First-principles data

| compound | symmetry | case | theory | result |
|---|---|---|---|---|
| ScBiO3 | #9 | uniaxial strain ε = -0.75% along [001] | PBEsol | maximum first-shell bond length around bismuth 2.457 Å; mean ε_trans 0.232 % |
| Li12As2BiP | #44 | uniaxial strain ε = -3.6% along [010] | r²SCAN | maximum first-shell bond length around bismuth 2.923 Å; mean ε_trans 0.088 % |
| BiO2 | #15 | -3% (100) biaxial strain | HSE06 | maximum first-shell bond length around bismuth 2.289 Å; strain along the (100) plane normal 1.116 % |
| CsBi4Te6 | #12 | -1% (100) biaxial strain | HSE06 | maximum first-shell bond length around bismuth 3.561 Å; strain along the (100) plane normal 0.531 % |
| BiSe2 | #2 | - | rVV10 | maximum first-shell bond length around bismuth 3.315 Å |
| Li2Ba2BiSb | Imma | - | HSE06 | maximum first-shell bond length around bismuth 2.992 Å |